DFT results

Formula, Symmetry, Case, Theory, Computed band gap [eV], measured
In4Se3S, P3m1, -, GW (G0W0 from PBE), 1.05, -
VLi8O6, R-3, under biaxial strain of +2.25% in the (0001) plane, r²SCAN, 0.00, -
corundum-type Ga2O3, -, under biaxial strain of +2% in the (0001) plane, GGA-PBEsol, 2.31, "unstrained Ga2O3 (α, corundum, R-3c): band gap = 5.1 eV"
PbHfO4, P-4m2, -, HSE, 1.35, -
SnTiPb2O6, P4/mmm, lattice fixed to that of Ba2TiSnO6, DFT-LDA, 2.22, -
PbHfSr2O6, Amm2, -, HSE, 2.36, -
Zn5CdS3Se3, Cm, under biaxial strain of +3% in the (100) plane, PW91, 1.47, -
PtCd2Zn, P4/mmm, +1% uniaxial strain along [001], optB88-vdW, 0.00, -
PtPbAs2, R3m, 4 GPa, LDA (VWN), 0.00, -
PbBa2GeO6, P4/mmm, -, r²SCAN, 0.00, -
In4As3P, P-43m, -, HSE, 0.38, -
BiPt2, P4/nmm, "under biaxial strain of +1% in the (100) plane, other dimensions fixed", r²SCAN+rVV10, 0.00, -
spinel Zr3N4, -, -, HSE06@PBE, 1.76, Zr3N4 (phase not stated): band gap = 2.2 eV (approximate value)
TiZrSr2O6, P4/mmm, -, GGA-PBEsol, 2.29, -
ZnMgSiGeO6, R3, -, r²SCAN, 4.08, -
Ga2Al2As3Bi, Pm, uniaxial [100] strain of -1%, RPBE, 0.00, -
InS, P63/mmc, -, PBE+D3(BJ), 0.81, "InS (orthorhombic, Pnnm): band gap = 1.9 eV"
AuNaTe, P63/mmc, "+1% strain along the [0001] axis, no transverse cell relaxation", B3LYP, 0.58, -
Sn2HfS5Se, -, "two-dimensional structure, in-plane strain: +1.5%, biaxial", GGA-PBEsol, 0.72, -
HgCd3S3Se, P3m1, -, HSE, 1.34, -
GaAlN2, P3m1, "+3% biaxial strain in the (0001) plane, other dimensions held", vdW-DF2, 2.55, -
SnHfO4, Cmmm, uniaxial [100] strain of -2.4%, optB88-vdW, 2.29, -
Cu3HfO4, P2/m, 1.5 GPa, HSE, 1.91, -
Cs3LuCl3Br3, R3m, at 1.5 GPa, GGA-PBEsol, 4.48, -
AgCuAu2Sn2, Immm, -1.5% uniaxial strain along [001], PBE+rVV10L, 0.00, -
NiAl2, P-3m1, -1.6% uniaxial strain along [0001], r²SCAN, 0.00, -
Cd5Mg3Te8, Cm, -, GGA-PBE, 1.12, -
Ni4HfCaSi4, C2/m, uniaxial [100] strain of -2%, GGA-PBE, 0.00, -
SrFCl, P4/nmm, lattice fixed to that of SrFBr, r²SCAN+rVV10, 6.02, -
zinc-blende HgSe, F-43m, -1.2% biaxial strain in the (111) plane, r²SCAN+rVV10, 0.00, unstrained HgSe (F-43m): band gap = 0.0 eV (zero-gap material)
Hf3ZrO8, P-4m2, "+1.6% biaxial strain in the (100) plane, other dimensions held", PBE0@PBE, 7.03, -
LiNbS3, R3c, -, HSE06@PBE, 1.76, -